{"compound": "Ru(Me-amd)2(CO)2 adsorbed on Al-terminated RuAl(100) precovered with 13.6 H per nm²", "system": "1.61 nm² cell, Me-amd: N,N'-dimethylacetamidinate", "method": "rev-vdW-DF2", "shortest interfacial Ru–Al bond, adsorbate Ru to surface Al [Å]": 2.93, "shortest interfacial N–Al bond, adsorbate N to surface Al [Å]": 1.96, "shortest interfacial C–Al bond, adsorbate C to surface Al [Å]": 2.04, "shortest interfacial O–Al bond, adsorbate O to surface Al [Å]": 1.98, "max. Ru-N bond length (adsorbate) [Å]": 2.11, "max. C-N bond length (adsorbate) [Å]": 1.47}